Computed values

## adsorbate-free Ru(0001), I atom (in I3Ti; bonded to Ti, and to 3 Ru of the surface; one of 3 alike) of reacted TiI4 (split into I3Ti (on Ru) and I (on Ru)), at a coverage of 0.99/nm²
r2SCAN+rVV10 results
remark: other products may be lower
iodine–titanium bond length: 2.87 Å
shortest adsorbate–surface I–Ru distance: 2.81 Å
d_max(I–Ru) to the surface: 2.86 Å
Δz above the uppermost heavy atom of the adsorbate-free surface: 2.4 Å

## clean Si(100)-p(2×2) with buckled dimers, I atom (in I3Ti; bonded to Ti, and to Si of the surface; one of 2 alike) of reacted TiI4 (split into I3Ti (on Si) and I (on Si)), at a coverage of 0.85/nm²
r2SCAN+rVV10 results
remark: other products may be lower
iodine–titanium bond length: 3.03 Å
distance from adsorbate I to the bonded surface Si atom: 2.57 Å
Δz above the uppermost heavy atom of the adsorbate-free surface: 2.1 Å